Simulation summary

Task: estimate the PBEsol on HSE06 geometries result for a Nᵢ-Sc_Ga pair in GaN (charge 0, spin 1/2, about C1 symmetry, nucleus: Ga with 4 N at 1.93 to 1.96 Å, 4.48 Å from the atom with the most spin) (remark: the isotropic part lacks core polarization).
Answer: isotropic ⁶⁹Ga hyperfine coupling a 13.7 MHz and axial ⁶⁹Ga hyperfine coupling b (A∥ = a + 2b) 1.98 MHz

Q: What does HSE06 give for a S_O-C_O pair in monoclinic Ga₂O₃ (charge +1, spin 1/2, on the O site with 3 Ga at a mean 1.91 Å and the O site with 3 Ga at a mean 1.91 Å, about C1 symmetry, nucleus: Ga with 5 O at 1.92 to 2.03 Å, 4.29 Å from the atom with the most spin) (remark: this charge is never the stable one; the isotropic part lacks core polarization)?
A: The isotropic ⁶⁹Ga hyperfine coupling a is 22.2 MHz and the axial ⁶⁹Ga hyperfine coupling b (A∥ = a + 2b) is 3.30 MHz.

Task: estimate the HSE06 result for a V_Ga-Te_As pair in GaAs (charge -1, spin 1/2, about Cs symmetry, nucleus: Ga with 4 As at 2.44 to 2.49 Å, 5.95 Å from the atom with the most spin, mean of 2 alike) (remark: sensitive to the k-mesh; the isotropic part lacks core polarization).
Answer: isotropic ⁶⁹Ga hyperfine coupling a 30.5 MHz and axial ⁶⁹Ga hyperfine coupling b (A∥ = a + 2b) 5.90 MHz

Q: What does DD-PBE0 on HSE06 geometries give for Ga on Ti's site next to Ga on Ti's site in rutile TiO2 in P42/mnm (charge -1, spin 1/2, about C2 symmetry, nucleus: Ga with 6 O at 1.93 to 2.04 Å, part of the defect, 2.04 Å from the atom with the most spin, mean of 2 alike) (remark: this charge is never the stable one; the isotropic part lacks core polarization)?
A: The isotropic ⁶⁹Ga hyperfine coupling a is -54.1 MHz and the axial ⁶⁹Ga hyperfine coupling b (A∥ = a + 2b) is -0.63 MHz.

Q: What does r2SCAN on HSE06 geometries give for Hf on Ga's site in zinc-blende GaP in F-43m (charge 0, spin 1/2, about D2 symmetry, nucleus: Ga with 4 P at 2.35 to 2.36 Å, 7.74 Å from the atom with the most spin, mean of 4 alike) (remark: the isotropic part lacks core polarization; in a test radical the isotropic part was over 25% off the all-electron value)?
A: The isotropic ⁶⁹Ga hyperfine coupling a is 12.2 MHz and the axial ⁶⁹Ga hyperfine coupling b (A∥ = a + 2b) is 0.47 MHz.